Calculated properties

| Crystal | System | Theory | Remark | Transition level above valence band of Si0.25Ge0.75 (+1/0) [eV] | Transition level below conduction band of Si0.25Ge0.75 (+1/0) [eV] | Transition level above valence band of amorphous SiO2 (+1/0) [eV] | Transition level below conduction band of amorphous SiO2 (+1/0) [eV] |
|---|---|---|---|---|---|---|---|
| near-interface V_Si at SiO2/relaxed Si0.25Ge0.75(001) | at a depth of 8.0 Å in the Si0.25Ge0.75 from interface 1, with 3 Ge + 1 Si as nearest neighbors | HSE06 | one site in one model; one charge is only metastable; includes a wider rearrangement of the stack; the carrier is trapped on other atoms nearby; not converged with the cell's size; this method missed its lab check | -0.15 | 0.98 | 4.22 | 3.25 |